Simulation summary

At the RPBE level, substitutional Ti on Al sites at the Σ3 (111)[11̄0] STGB in CsCl-structured NiAl (solute coverage of 1.76 nm⁻²) (remark: not checked against measurements) shows a minimum E_seg with respect to an equivalent bulk NiAl site (negative if bound) of -0.29 eV.